{"formula": "NpAs₂", "sg": "P4/nmm", "xc": "DFT (r2SCAN)", "Np 6d projected DOS at the Fermi level (states/eV per Np atom)": 0.072, "Np 5f projected DOS at the Fermi level (states/eV per Np atom)": 0.60, "As 4s projected DOS at the Fermi level (states/eV per As atom)": 0.017, "As 4p projected DOS at the Fermi level (states/eV per As atom)": 0.23}
{"formula": "V₈Mo", "sg": "I4/mmm", "xc": "DFT (r2SCAN)", "V 3d projected DOS at the Fermi level (states/eV per V atom)": 1.22, "Mo 4d projected DOS at the Fermi level (states/eV per Mo atom)": 0.51}